DFT results

formula & system & method & remark & result \\
\hline
a-InGaZnO$_4$ & In atom (with a share of the trapped electrons; neighbours O at 2.10, 2.13, 2.15 and 2.20 Å; nearest metal Ga at 2.97 Å; 3.29 Å from the defect) at interstitial H (charge -1; as a hydroxyl; nearest metals Zn at 2.4 Å, Ga at 2.4 Å, Zn at 2.7 Å, In at 3.1 Å and In at 3.3 Å) & HSE06 on r2SCAN geometries & such values missed their lab check, which had only other elements; a learned potential made the glass; metals trap two of the electrons, and in HSE06 such forms are almost never as stable as charge +1; includes a lasting rearrangement of the glass & quadrupole coupling C_Q of ¹¹⁵In 249 MHz; field-gradient asymmetry η 0.32 \\
In-Ga-Zn oxide (amorphous, 10:1:1 metal atomic ratio) & In atom (bonded to 4 O at 2.04 to 2.17 Å), defect-free, melt-quenched sample 2 & LAK on r2SCAN geometries & such values missed their lab check, which had only other elements; a learned potential made the glass & quadrupole coupling C_Q of ¹¹⁵In 256 MHz \\
In-Ga-Zn oxide (amorphous, 3:1:1 metal atomic ratio) & In atom (bonded to 5 O; 3.70 Å from the defect) at an O vacancy (charge 0; the missing O was bonded to 2 In, 1 Ga and 1 Zn; nearest metals In at 1.4 Å, Ga at 1.7 Å, Zn at 2.5 Å, In at 2.5 Å and In at 3.7 Å) & HSE06 on r2SCAN geometries & such values missed their lab check, which had only other elements; a learned potential made the glass & quadrupole coupling C_Q of ¹¹⁵In 191 MHz \\
In-Ga-Zn oxide (amorphous, 2:2:1 metal atomic ratio) & In atom (bonded to 5 O at 2.04 to 2.30 Å), defect-free, melt-quenched sample 5 & LAK on r2SCAN geometries & such values missed their lab check, which had only other elements; a learned potential made the glass & quadrupole coupling C_Q of ¹¹⁵In -145 MHz \\
a-In$_2$O$_3$ & In atom (bonded to 6 O; 3.24 Å from the defect) at interstitial H (charge -1; as a hydroxyl; nearest metals In at 2.7 Å, In at 2.8 Å, In at 2.9 Å, In at 3.0 Å and In at 3.1 Å) & LAK on r2SCAN geometries & such values missed their lab check, which had only other elements; a learned potential made the glass; it may ionize in a larger cell; metals trap two of the electrons, and in HSE06 such forms are almost never as stable as charge +1 & quadrupole coupling C_Q of ¹¹⁵In 93 MHz \\
amorphous indium-zinc oxide (1:3 In:Zn) & In atom (bonded to 5 O; 3.88 Å from the defect) at an O vacancy holding one H (charge -1; as H on metal; the missing O was bonded to 1 In and 3 Zn; nearest metals In at 1.4 Å, Zn at 1.8 Å, Zn at 2.1 Å, Zn at 2.7 Å and Zn at 3.3 Å) & DFT-r2SCAN & such values missed their lab check, which had only other elements; a learned potential made the glass; it may ionize in a larger cell; metals trap two of the electrons, and in HSE06 such forms are almost never as stable as charge +1 & quadrupole coupling C_Q of ¹¹⁵In -220 MHz; field-gradient asymmetry η 0.77 \\
In-Ga-Zn oxide (amorphous, 1:2:1 metal atomic ratio) & In atom (with a share of the trapped electrons; neighbours O at 2.12, 2.15, 2.19 and 2.29 Å; nearest metal Ga at 2.53 Å; 1.76 Å from the defect) at an O vacancy holding one H (charge -1; as H on metal; the missing O was bonded to 1 In, 2 Ga and 1 Zn; nearest metals Ga at 1.6 Å, In at 1.8 Å, Ga at 2.1 Å, Zn at 2.6 Å and Zn at 3.6 Å) & DFT-r2SCAN & such values missed their lab check, which had only other elements; a learned potential made the glass; metals trap two of the electrons, and in HSE06 such forms are almost never as stable as charge +1 & quadrupole coupling C_Q of ¹¹⁵In -258 MHz; field-gradient asymmetry η 0.79 \\
amorphous In-Ga oxide (In:Ga = 3:1) & In atom (bonded to 5 O; 3.60 Å from the defect) at an O vacancy holding two H (charge +2; as one H on metal and a hydroxyl; the missing O was bonded to 1 In and 2 Ga; nearest metals Ga at 1.7 Å, Ga at 2.2 Å, In at 2.4 Å, In at 3.2 Å and Ga at 3.4 Å) & LAK on r2SCAN geometries & such values missed their lab check, which had only other elements; a learned potential made the glass; includes a lasting rearrangement of the glass & quadrupole coupling C_Q of ¹¹⁵In -147 MHz \\